1. bare α-Al2O3(1-102) slab, etch step *Al + *OH + HCl(g) → *Al-Cl + H2O(g) (HCl turning OH into H2O; once the site has reacted with 1 HCl), in-plane cell area of 1.22 nm²: HSE06-D3(BJ)//r2SCAN+rVV10 calculated band gap of the thin slab before the reaction step, including surface states 5.71 eV, slab HOMO energy vs. vacuum before the reaction step -7.78 eV, vacuum-referenced lowest unoccupied eigenvalue of the slab prior to the step -2.07 eV, calculated HOMO–LUMO gap of the thin slab after the step (including surface states, any gaseous product removed) 5.14 eV, highest occupied energy level of the slab relative to vacuum after the reaction step and removal of any gaseous product -7.58 eV, slab LUMO energy vs. vacuum after reaction, with any gas-phase product removed -2.45 eV
2. gaseous Zr(NMe2)3(O2CH), name: tris(dimethylamido)(formato)zirconium: B2GP-PLYP-D3(BJ)//ωB97X-D3(BJ) (remark: not checked against measurements; the ion is at best metastable) EA_ad -0.36 eV, first VDE of the corresponding monoanion 0.09 eV